## orthorhombic Na3O4V (space group Pmn21, No. 31)
AMSET (on r2SCAN's bands) results
μn (photodiode): 0.3 cm²/(V s)
photodiode hole mobility μh: 0.2 cm²/(V s)

## 1T-Se2Zr (space group P-3m1, No. 164)
AMSET (on r2SCAN's bands) results
μn (photodiode): 34.8 cm²/(V s)
photodiode hole mobility μh: 40.4 cm²/(V s)

## Ba2YAg5Se6 (space group C2/m)
AMSET (on r2SCAN's bands) results
μn (photodiode): 19.2 cm²/(V s)
photodiode hole mobility μh: 15.9 cm²/(V s)

## orthorhombic AsGeSe (space group Pnna, No. 52)
AMSET (on r2SCAN's bands) results
μn (photodiode): 95.5 cm²/(V s)
photodiode hole mobility μh: 15.6 cm²/(V s)